Calculated properties

Task: estimate the HSE06 result for Na2SiSe3 (Cmc21).
Answer: volume 28 Å³/atom

Q: What does HSE06 give for KVN2 (Fd-3m)?
A: The calculated band gap is 1.3 eV.

Q: What does r2SCAN+SOC give for IrHfSb (P-42m) (remark: doubtful: it includes the strain energy of another functional's geometry)?
A: The energy relative to the F-43m order is 279.8 meV/atom.

Task: estimate the r²SCAN result for Cu<sub>4</sub>Ag<sub>3</sub>Rh (I4/mmm).
Answer: elastic constant C33 141.0 GPa, elastic constant C44 87.09 GPa, Poisson's ratio (Hill average) 0.404, longitudinal speed of sound in a polycrystal 4.218 km/s, transverse speed of sound in a polycrystal 1.697 km/s and elastic Debye temperature 238.0 K

Q: What does r²SCAN give for PbGeS<sub>2</sub> (P4/mmm)?
A: The elastic constant C44 is 24.91 GPa, the Poisson's ratio (Hill average) is 0.245, the longitudinal speed of sound in a polycrystal is 4.315 km/s, the transverse speed of sound in a polycrystal is 2.507 km/s and the elastic Debye temperature is 288.9 K.

Task: estimate the rev-vdW-DF2 result for PtTiMo<sub>2</sub>Se<sub>8</sub> (P2/m) (2 GPa).
Answer: volume 20 Å³/atom

Q: What does r2SCAN-L give for MnPrSi (P4/nmm) (remark: 4f levels left out)?
A: The calculated band gap is 0.0 eV.

Q: What does r²SCAN give for AISe (P4<sub>2</sub>/m)?
A: The calculated band gap is 2.4 eV.
In the lab, AgInSe2 (chalcopyrite, I-42d) shows a band gap of 1.24 eV (direct).

Task: estimate the PBEsol result for CoIrLaO<sub>6</sub> (P312) (8 GPa).
Answer: spin polarisation near the Fermi level 6.77 % and largest spin moment on one atom 0.697 μB

Task: estimate the LDA result for Al<sub>5</sub>GaIn<sub>2</sub>N<sub>8</sub> (Cm).
Answer: formation energy -1.2 eV/atom

Q: What does r²SCAN give for CoCs<sub>5</sub>SO<sub>2</sub> (P4/mmm)?
A: The volume is 36 Å³/atom.

Task: estimate the r²SCAN result for Pb2Cd2ZnSe5 (Cm).
Answer: formation energy -0.6 eV/atom